La2ZrScGe2 in Immm, at a pressure of 4 GPa by DFT (PBEsol) -> volume 23.3 Å³/atom
Al3InN2PAs in P1 by DFT (r2SCAN) -> mean distance from Al to its 2 nearest neighbours 1.928 Å
Zr3RuZn2 in P4/mmm by r2SCAN+rVV10 -> calculated band gap 0.00 eV
CoPt8 in I4/mmm, (001) biaxial strain, ε = +0.75% by DFT (r2SCAN) (remark: without LO-TO splitting) -> top optical phonon 184 cm-1
In3Al2Ga2SbAs6 in Cm by DFT (PBEsol) -> longitudinal speed of sound in a polycrystal 4.474 km/s, transverse speed of sound in a polycrystal 2.496 km/s, elastic Debye temperature 280.4 K
rhombohedral graphite (C), uniaxially strained by +1% along [11-20] by GFN1-xTB (tight binding) -> lowest optical phonon at the zone centre (negative if imaginary) 768.0 cm⁻¹
LiRuBr4 in I-4 by DFT (PBEsol) -> volume 30.7 Å³/atom
RuPt2 in P-3m1 by DFT (PBEsol) -> elastic constant C13 200.4 GPa, elastic constant C33 504.5 GPa, elastic constant C44 112.0 GPa, Poisson's ratio (Hill average) 0.323, longitudinal speed of sound in a polycrystal 4.994 km/s, transverse speed of sound in a polycrystal 2.554 km/s
MgCd2S3 in Immm by DFT (r2SCAN) -> lowest optical phonon at the zone centre (negative if imaginary) 81.99 cm⁻¹, mean lattice thermal conductivity at 300 K 3.019 W/(m K), mean lattice thermal conductivity at 300 K with a single isotope of each element 3.032 W/(m K)
RbZnAuS2 in Cmme by hybrid DFT (HSE06) (remark: without LO-TO splitting) -> top optical phonon 336 cm-1
BaCuZnAs2 in I-4m2 by MS-B86bl -> density of states within about 0.2 eV of the Fermi level 0.390 states/eV per atom
WSi3O8 in Immm by HSE12 -> calculated band gap 1.89 eV
HfZr4Cu in P4/mmm by WC -> density of states within about 0.2 eV of the Fermi level 1.219 states/eV per atom
ordered Ga0.5Al0.5P0.5Sb0.5 in P3m1 by DFT (PBEsol) -> elastic Debye temperature 335.8 K
Au2HgGeTe4 in I-42m, +0.5% uniaxial strain along [100] by DFT (PBEsol) -> density of states within about 0.2 eV of the Fermi level 0.170 states/eV per atom, energy relative to the unstrained cell 0.053 meV/atom, uniaxial stress, positive in tension 0.125 GPa
A15 V3Au, (110) biaxial strain, ε = -1.6% by hybrid DFT (HSE06) -> calculated band gap 0.00 eV; vs experiment: unstrained V3Au (A15, Pm-3n): band gap 0 eV (a metal, no gap)